Simulation summary

* YKO<sub>2</sub> (11-20) (space group P6<sub>3</sub>/mmc), 5.1 Å thin film: r2SCAN+D3(BJ) ionisation energy 3.2 eV
* Bi<sub>2</sub>RbBr<sub>7</sub> (010) (space group P-1), 9.1 Å thin film: GGA-PBEsol ionisation energy 6.9 eV
* K<sub>2</sub>BC<sub>3</sub>N<sub>3</sub> (010) (space group Fdd2), 6.6 Å thin film: r2SCAN+rVV10 ionisation energy 3.9 eV
* InScSe<sub>2</sub> (11-20) (space group R3m), 3.8 Å thin film: MVS ionisation energy 5.8 eV
* AlGeO<sub>3</sub> (10-10) (space group P-31m), 16.8 Å thin film: GGA-PBEsol ionisation energy 6.6 eV
* SiGe<sub>2</sub>N<sub>4</sub> (010) (space group P2<sub>1</sub>/m), 4.5 Å thin film: GGA-PBEsol ionisation energy 6.1 eV
* CdBaAsF (100) (space group P4/nmm), 8.8 Å thin film: LDA ionisation energy 3.8 eV
* CdPb<sub>2</sub>SeTe<sub>2</sub> (11-20) (space group P3m1), 10.9 Å thin film: WC ionisation energy 4.8 eV
* CsAsH (010) (space group C2/m), 5.6 Å thin film: GGA-PBEsol ionisation energy 1.6 eV
* HfTiSe4, sheet: HSE06 ionisation energy 5.8 eV
* In2O3 (space group R-3), (11-20) surface, 11.1 Å film: r2SCAN+D3(BJ)-ATM ionisation energy 6.9 eV [measured: In2O3 (Ia-3): ionisation energy = 8.15 eV]
* AuAgCl<sub>4</sub>, neutral V<sub>Cl</sub> defect (2-fold site) in a sheet, simulation box of 36 atoms: GGA-PBEsol (remark: doubtful) ionisation energy 6.6 eV
* MnC2O6 (space group R-3), sheet, 4 layers: LDA ionisation energy 7.7 eV
* laurionite-type SrHOI (010), 4.2 Å thin film: r²SCAN ionisation energy 6.4 eV
* Ga3AlAs3Sb (space group R3m), (11-20) surface, 8.2 Å film: GGA-PBEsol ionisation energy 4.9 eV
* MgPb4Se5 (space group C2/m), (100) surface, 18.3 Å film: HSE06 ionisation energy 4.7 eV